Calculated properties

r²SCAN gives SbF5 (I4/m) a density of 4.24 g/cm³ and a cohesive energy of 3.56 eV/atom. r²SCAN gives K2Ta2WO9 (Cm) (no spin) a density of 6.93 g/cm³ and a cohesive energy of 6.39 eV/atom. GGA-PBEsol predicts that Na2CaPbO4 (P2/m) has a density of 5.53 g/cm³. r²SCAN gives orthorhombic NaBa₂H₂I₃ (Imm2) a density of 4.19 g/cm³ and a cohesive energy of 3.07 eV/atom. r2SCAN+rVV10 predicts that rhombohedral CaYC (R3m) has a density of 3.09 g/cm³, an energy above competing phases of 159 meV/atom, a cohesive energy of 4.92 eV/atom and a states at Fermi level of 0.43 per eV per atom. r²SCAN gives tetragonal YIn₆P₇S₂₈ (I4̄) a density of 2.96 g/cm³, an energy above competing phases of 33 meV/atom and a cohesive energy of 3.54 eV/atom. r²SCAN predicts that InCl (Cmcm) has a density of 4.23 g/cm³, an energy above competing phases of 0 meV/atom and a cohesive energy of 2.82 eV/atom. In the lab, InCl (Cmcm) shows a density of 4.18 g/cm³ (red, 298 K). In the lab, InCl (P213) shows a cohesive energy of 2.95 eV per atom. r²SCAN predicts that MgWO4 (C2/m) has a density of 5.94 g/cm³ and a cohesive energy of 6.12 eV/atom. When MgWO4 (monoclinic, P2/c) is measured, the density is 6.8 g/cm³.